formula & space group & system & functional & remark & result \\
\hline
triclinic CuCd$_2$P$_2$O$_8$ (001) surface & P$\bar{1}$ & 19.5 Å thick & TM & - & highest spin magnetic moment among all atomic sites 0.655 μB \\
tetragonal MnZr$_5$Sb$_2$ & I4/mcm & - & SevenNet-0 (machine-learned potential) & - & G$_H$ 30.30 GPa; Hill-averaged Young's modulus 82.55 GPa; single-crystal elastic constant C11 154.1 GPa; single-crystal elastic constant C12 90.67 GPa; single-crystal elastic constant C13 70.43 GPa; single-crystal elastic constant C33 134.3 GPa \\
tetragonal AuY$_2$Si$_2$ (100) surface & P4/mbm & 13.6 Å thick & r2SCAN meta-GGA & - & electronic DOS in a window of about ±0.2 eV centered on the Fermi energy 0.464 states/eV per atom \\
orthorhombic NpNaCO$_5$ (100) surface & Pmn2$_1$ & 4.9 Å thick & DFT (PBEsol) & - & highest spin magnetic moment among all atomic sites 1.446 μB \\
monoclinic Hg$_3$Se$_2$Te (010) surface & Cc & 20.0 Å thick & Stillinger-Weber (force field) & - & surface energy per unit area 0.48 J/m^2 \\
HgBiAs & P3m1 & - & r2SCAN meta-GGA & - & electronic DOS in a window of about ±0.2 eV centered on the Fermi energy 0.215 states/eV per atom; average Fermi velocity 7.041 10⁵ m/s \\
tetragonal AuCuLaGe$_2$ & I$\bar{4}$m2 & neutral La interstitial ($\mathrm{La_{i}}$), 25-atom simulation cell & r2SCAN meta-GGA & - & largest atomic shift in the host crystal 2.580 Å \\
GeS & - & nanosheet & HSE06 hybrid DFT & - & calculated largest E$_g$ near the Fermi energy 3.289 eV; calculated occupied-unoccupied gap 3.289 eV \\
rhombohedral InRh$_4$Hf$_3$ & R$\bar{3}$m & neutral O interstitial ($\mathrm{O_{i}}$), pure-element reservoirs, 32-atom supercell & OFR2 & doubtful: it includes the strain energy of another functional's geometry & formation energy E$_f$ -3.32 eV \\
Zr2TiVS8 & P-3m1 & As substituting for S (site 1 of 4), 1 in 24 & DFT-LDA & doubtful: the moment doesn't fit the electron count, so bands are partly filled on this k-mesh & total spin magnetic moment of the cell 3.14 μB; highest spin magnetic moment among all atomic sites 1.115 μB \\
La3Rh2In3 & P-62m & (10-10) surface, 6.6 Å film & DFT (PBEsol) & doubtful & electronic DOS in a window of about ±0.2 eV centered on the Fermi energy 0.794 states/eV per atom \\
tetragonal ordered Ge$_{0.9}$Si$_{0.1}$ & I$\bar{4}$ & Sn-on-Si substitution ($\mathrm{Sn_{Si}}$), substitution level 1/4 & DFT (PBEsol) & - & substitutional energy 0.24 eV \\
orthorhombic SnIn$_2$Ag$_5$ & Pmmm & - & PET-OMAD-S (machine-learned potential) & - & bulk modulus B 82 GPa \\
tetragonal ordered Ta$_{0.2}$Nb$_{0.8}$ & I4/m & Sc-on-Ta substitution ($\mathrm{Sc_{Ta}}$), substitution level 1/5 & HSEsol & - & electronic DOS in a window of about ±0.4 eV centered on the Fermi energy 1.098 states/eV per atom \\
MnAuZn2 & I-4m2 & - & PET-OMat-S (machine-learned potential) & - & G$_H$ 29.34 GPa; Hill-averaged Young's modulus 80.44 GPa; single-crystal elastic constant C11 140.7 GPa; single-crystal elastic constant C12 72.70 GPa; single-crystal elastic constant C13 97.71 GPa; single-crystal elastic constant C33 116.3 GPa \\
trigonal Al$_2$In & P$\bar{3}$m1 & Ga-on-Al substitution ($\mathrm{Ga_{Al}}$), substitution level 1/18 & PET-OMAD-S (machine-learned potential) & - & substitutional energy -0.08 eV \\